Simulation summary

According to harmonic transition-state theory on r2SCAN+rVV10//rev-vdW-DF2, CH3CH* ⟶ CH2CH* + H* at the Si-terminated (011) facet of RhSi (MnP structure type, lattice constants b < a < c) (remark: the same calculation in rev-vdW-DF2 missed its lab check on barriers) has a log10 of the forward rate coefficient in s⁻¹ at 200 °C of 4.1, a log10 of the forward rate coefficient in s⁻¹ at 300 °C of 5.6, a log10 of the forward rate coefficient in s⁻¹ at 400 °C of 6.7 and a log10(k_rev/s⁻¹) at 300 °C, per site at unit coverages of 5.8. According to harmonic transition-state theory on r2SCAN+rVV10//rev-vdW-DF2, the elementary step *BN → *B + *N on the Si-terminated (10-12) surface of NbSi2 (remark: the same calculation in rev-vdW-DF2 missed its lab check on barriers; the surface itself rearranges) has a log10 of the forward rate coefficient in s⁻¹ at 200 °C of 2.5, a log10 of the forward rate coefficient in s⁻¹ at 300 °C of 4.3, a log10 of the forward rate coefficient in s⁻¹ at 400 °C of 5.7 and a log10(k_rev/s⁻¹) at 300 °C, per site at unit coverages of 3.9. At the harmonic transition-state theory on optB88-vdW//rev-vdW-DF2 level, conversion of the ring species cyclo[CCHCH(O)CHCHCH]* to cyclo[CCCH(O)CHCHCH]* with release of H* onto Rh(211) (remark: the same calculation in rev-vdW-DF2 missed its lab check on barriers) shows a log10 of the forward rate coefficient in s⁻¹ at 200 °C of 10.7, a log10 of the forward rate coefficient in s⁻¹ at 300 °C of 11.2, a log10 of the forward rate coefficient in s⁻¹ at 400 °C of 11.5 and a log10(k_rev/s⁻¹) at 300 °C, per site at unit coverages of 7.2. At the harmonic transition-state theory on RPBE//rev-vdW-DF2 level, CH3C(CH3)C(CH3)CH3(a) → CH3C(CH2)C(CH3)CH3(a) + H(a) on the Ru(0001) facet (remark: the reactant is unbound in this method, so this means little) shows a log10 of the forward rate coefficient in s⁻¹ at 200 °C of 9.7, a log10 of the forward rate coefficient in s⁻¹ at 300 °C of 10.1 and a log10 of the forward rate coefficient in s⁻¹ at 400 °C of 10.5. According to harmonic transition-state theory on rev-vdW-DF2, the step in which adsorbed Si3H8 and adsorbed Cl react to give adsorbed SiH3SiH2SiH2 and adsorbed HCl on Co/Si-terminated CoSi(100) (remark: this method missed its lab check on barriers; an adsorbate has partly split) has a common logarithm of the rate constant of the forward reaction in s⁻¹ per site, at 200 °C and unit coverages of 1.6, a common logarithm of the rate constant of the forward reaction in s⁻¹ per site, at 300 °C and unit coverages of 3.6, a common logarithm of the rate constant of the forward reaction in s⁻¹ per site, at 400 °C and unit coverages of 5.0 and a log10(k_rev/s⁻¹) at 300 °C, per site at unit coverages of 8.4. At the harmonic transition-state theory on RPBE//rev-vdW-DF2 level, the surface reaction AlH2(CH3)_ads → AlH(CH3)_ads + H_ads on IrAl(110), Al/Ir termination (remark: a bond is so stretched that an adsorbate may be little more than its pieces) shows a log10 of the forward rate coefficient in s⁻¹ at 200 °C of 12.4, a log10 of the forward rate coefficient in s⁻¹ at 300 °C of 12.6, a log10 of the forward rate coefficient in s⁻¹ at 400 °C of 12.7 and a log10(k_rev/s⁻¹) at 300 °C, per site at unit coverages of 10.0. According to harmonic transition-state theory on rev-vdW-DF2, splitting of chemisorbed SiH2Cl into adsorbed SiH2 and a chlorine adatom on Si-terminated C54-type TiSi2(111) (remark: this method missed its lab check on barriers) has a log10 of the forward rate coefficient in s⁻¹ at 200 °C of 11.1, a log10 of the forward rate coefficient in s⁻¹ at 300 °C of 11.4, a log10 of the forward rate coefficient in s⁻¹ at 400 °C of 11.5 and a log10(k_rev/s⁻¹) at 300 °C, per site at unit coverages of 11.3. At the harmonic transition-state theory on optB88-vdW//rev-vdW-DF2 level, the elementary step *SiH2Br → *SiH2 + *Br on tetragonal-phase MoSi2(110) with mixed Mo/Si termination (remark: the same calculation in rev-vdW-DF2 missed its lab check on barriers) shows a log10 of the forward rate coefficient in s⁻¹ at 200 °C of 11.5, a log10 of the forward rate coefficient in s⁻¹ at 300 °C of 11.8, a log10 of the forward rate coefficient in s⁻¹ at 400 °C of 11.9 and a log10(k_rev/s⁻¹) at 300 °C, per site at unit coverages of 8.0. According to harmonic transition-state theory on rev-vdW-DF2, the reaction MoOBr2* → MoBr2* + O* on Mo(111) (remark: this method missed its lab check on barriers) has a log10 of the forward rate coefficient in s⁻¹ at 200 °C of 7.9, a log10 of the forward rate coefficient in s⁻¹ at 300 °C of 8.8, a log10 of the forward rate coefficient in s⁻¹ at 400 °C of 9.5 and a log10(k_rev/s⁻¹) at 300 °C, per site at unit coverages of 8.2. At the harmonic transition-state theory on r2SCAN+rVV10//rev-vdW-DF2 level, dissociation of adsorbed SiHOC(CH3)(CHC(CH3)(O)) into adsorbed SiOC(CH3)(CHC(CH3)(O)) and an adsorbed H atom on the (211) surface of Ir (remark: the same calculation in rev-vdW-DF2 missed its lab check on barriers) shows a log10 of the forward rate coefficient in s⁻¹ at 200 °C of 4.9, a log10 of the forward rate coefficient in s⁻¹ at 300 °C of 6.4, a log10 of the forward rate coefficient in s⁻¹ at 400 °C of 7.4 and a log10(k_rev/s⁻¹) at 300 °C, per site at unit coverages of -5.2. According to harmonic transition-state theory on optB88-vdW//rev-vdW-DF2, the reaction Rh(CH3CH(CH2)CH3)Cl2* → Rh(CH3C(CH2)CH3)Cl2* + H* on Al/Rh-terminated RhAl(110) (remark: the same calculation in rev-vdW-DF2 missed its lab check on barriers; the saddle is mainly another motion than the bond's breaking; further bonds break past the saddle) has a log10 of the forward rate coefficient in s⁻¹ at 200 °C of 10.4, a log10 of the forward rate coefficient in s⁻¹ at 300 °C of 10.8, a log10 of the forward rate coefficient in s⁻¹ at 400 °C of 11.1 and a log10(k_rev/s⁻¹) at 300 °C, per site at unit coverages of 6.4. At the harmonic transition-state theory on rev-vdW-DF2 level, SiCl3I* -> SiCl3* + I* on IrSi(011) with Si termination, in the b < a < c setting (remark: this method missed its lab check on barriers) shows a log10 of the forward rate coefficient in s⁻¹ at 200 °C of 9.9, a log10 of the forward rate coefficient in s⁻¹ at 300 °C of 10.4, a log10 of the forward rate coefficient in s⁻¹ at 400 °C of 10.8, a log10(k_rev/s⁻¹) at 300 °C, per site at unit coverages of -4.5 and a common logarithm of the reaction probability per molecule striking the surface from the gas at 300 °C of -1.1. At the harmonic transition-state theory on rev-vdW-DF2 level, Al(CH3)3Br(a) → Al(CH3)3(a) + Br(a) on the W(110) facet (remark: this method missed its lab check on barriers; a bond is so stretched that an adsorbate may be little more than its pieces; no saddle, as the path falls straight to the products; further bonds break past the saddle) shows a log10 of the forward rate coefficient in s⁻¹ at 200 °C of 11.3, a log10 of the forward rate coefficient in s⁻¹ at 300 °C of 11.5 and a log10 of the forward rate coefficient in s⁻¹ at 400 °C of 11.7. According to harmonic transition-state theory on optB88-vdW//rev-vdW-DF2, the reaction Mo(N(CH3)2)(NH3)* → Mo(NH3)* + N(CH3)2* on Mo/N-terminated β-Mo2N(001) (remark: the same calculation in rev-vdW-DF2 missed its lab check on barriers) has a log10 of the forward rate coefficient in s⁻¹ at 200 °C of 5.2, a log10 of the forward rate coefficient in s⁻¹ at 300 °C of 6.8, a log10 of the forward rate coefficient in s⁻¹ at 400 °C of 7.9 and a log10(k_rev/s⁻¹) at 300 °C, per site at unit coverages of 10.1. At the harmonic transition-state theory on optB88-vdW//rev-vdW-DF2 level, the dissociation of Al(CH3CH(CH2)CH3)Cl* into Al(CH3CH(CH2)CH3)* and Cl* on Al/Ni-terminated NiAl(110) (remark: the same calculation in rev-vdW-DF2 missed its lab check on barriers; no saddle was found on the path) shows a log10 of the forward rate coefficient in s⁻¹ at 200 °C of 7.8, a log10 of the forward rate coefficient in s⁻¹ at 300 °C of 8.8, a log10 of the forward rate coefficient in s⁻¹ at 400 °C of 9.5 and a log10(k_rev/s⁻¹) at 300 °C, per site at unit coverages of 13.1. According to harmonic transition-state theory on optB88-vdW//rev-vdW-DF2, dissociation of adsorbed SiCl3CH2CHCH2 into SiCl2CH2CHCH2* and Cl* on Si-terminated CoSi2(111) (remark: the same calculation in rev-vdW-DF2 missed its lab check on barriers) has a log10 of the forward rate coefficient in s⁻¹ at 200 °C of 1.7, a log10 of the forward rate coefficient in s⁻¹ at 300 °C of 3.6, a log10 of the forward rate coefficient in s⁻¹ at 400 °C of 4.9, a log10(k_rev/s⁻¹) at 300 °C, per site at unit coverages of -2.3 and a common logarithm of the reaction probability per molecule striking the surface from the gas at 300 °C of -9.7.